Calculated properties

r2SCAN predicts that Si-site Ga at a (110) planar stacking fault (SF) in molybdenum disilicide (space group I4/mmm, No. 139) (displacement vector 1/4[1-11]) has a net atomic charge of Ga from Bader analysis, site nearest the fault plane of 0.14 e, a dNN(Ga), site closest to fault plane of 2.575 Å, a Bader charge on Ga in the bulk-like region far from the fault of 0.14 e, a dNN(Ga) far from the fault of 2.583 Å and a relaxation volume far from the fault of 2.5 Å³.
rev-vdW-DF2 predicts that Mg adatom on a free-standing 1H-NbS2 monolayer with a V_S2 column vacancy (top and bottom S of the same column missing) (adsorbed state, relaxed) (remark: the same calculation in r2SCAN+rVV10 missed its lab check) has an atom-to-midplane distance of the sheet of 2.27 Å.
r2SCAN predicts that a Zn atom (bonded to 4 O; 3.90 Å from the defect) at an O vacancy (charge 0; the missing O was bonded to 1 Ga and 3 Zn; nearest metals Ga at 1.4 Å, Zn at 1.7 Å, Zn at 2.0 Å, Zn at 2.2 Å and In at 2.9 Å) in amorphous In-Ga-Zn oxide (In:Ga:Zn = 1:1:2) (remark: not checked against measurements; a learned potential made the glass; with the core hole its sign may differ) has an initial-state Zn 1s core-level shift (CLS) from the mean Zn binding energy in the defect-free film of 0.06 eV and a defect-induced initial-state shift in the Zn 1s binding energy of the same atom of -0.06 eV.
HSE06 ΔSCF predicts that an O atom (bonded to 1 P at 1.61 Å and 1 Si at 1.61 Å with an angle of 173°; bonded to the added P; 3.8 Å into the amorphous SiO2 from the interface) at a Si dangling bond (backed by three O) with P in place of the Si (charge 0; 3.1 Å into the amorphous SiO2 from the interface) in a stack of Si(001) with an overlayer of SiO2 (remark: atoms' shifts narrowly missed their lab check; one small model of the interface) has a core-level shift (CLS) of O 1s from its mean binding energy inside the pristine (defect-free) amorphous SiO2 of -0.15 eV.
r2SCAN+rVV10 predicts that a shorted BaTiO3-based FeCAP (P4mm phase, (001) orientation) with Ag(001) electrodes (16 cation planes thick, ending in TiO2 below and BaO above, fcc Ag strained to fit the film, abrupt single-domain model, polarized toward the top interface, reached by spontaneous reversal from the opposite polarity, planes counted from the interface that the polarization points away from) (remark: not checked against measurements) has a mean cation Bader charge q_Bader in cation plane 7 of 2.28 e, a mean cation Bader charge q_Bader in cation plane 8 of 1.56 e, a mean cation Bader charge q_Bader in cation plane 9 of 2.29 e, a mean cation Bader charge q_Bader in cation plane 10 of 1.56 e, a mean cation Bader charge q_Bader in cation plane 11 of 2.29 e and a mean cation Bader charge q_Bader in cation plane 12 of 1.56 e.
r2SCAN+rVV10//rev-vdW-DF2 predicts that the elementary step CH3C(CH3)NCCH3* + * → CH3C(CH2)NCCH3* + H* on CoSi2(111) with Si termination (remark: not checked against measurements) has a reaction energy with each species adsorbed separately of 0.03 eV.
transition-state theory on ωB97M-V//PBE0-D3(BJ) with Lindemann falloff gives the gas-phase reaction CH3NHCH2CH2N(CH3)CH3 → CH3NHCHCH2 + HN(CH3)2 (remark: this method missed its lab check on main-group rates) a log10 of the first-order rate constant in s⁻¹ at 300 °C under 100 Pa of N2 of -10.8.
r2SCAN ΔSCF on r2SCAN+rVV10 geometries predicts that H-terminated Si0.5Ge0.5(100)-(2×1) (one H per dimer atom) (remark: one random arrangement of the alloy; a 3p hole stands in for the 3d one) has a vacuum-referenced Ge 3d5/2 XPS binding energy of the interior component at a depth of roughly 4 Å (calibrated to a single measured peak) of 33.63 eV.